Calculated properties

[rev-vdW-DF2] the reaction cyclo[C(CH2CH3)CHCH(O)CHCH]* → (EtCp)* + O* on Ru(10-11): C-O distance in the transition state (breaking bond) = 1.90 Å, magnitude of the transition state's imaginary frequency (rigid slab) = 383 cm-1, net Bader charge on the adsorbate in the transition state = -0.97 e, zero-point correction to the forward barrier = -0.02 eV
[rev-vdW-DF2] reaction CO* → C* + O* on Ir(111) precovered with 3.9 CH per nm², 1.03 nm² cell: C-O distance in the transition state (breaking bond) = 1.93 Å, magnitude of the transition state's imaginary frequency (rigid slab) = 353 cm-1, net Bader charge on the adsorbate in the transition state = -0.94 e, zero-point correction to the forward barrier = -0.08 eV
[rev-vdW-DF2] surface reaction HCOOH_ads → HCO_ads + OH_ads over Mo(110): C-O distance in the transition state (breaking bond) = 1.89 Å, magnitude of the transition state's imaginary frequency (rigid slab) = 392 cm-1, net Bader charge on the adsorbate in the transition state = -1.13 e, zero-point correction to the forward barrier = -0.07 eV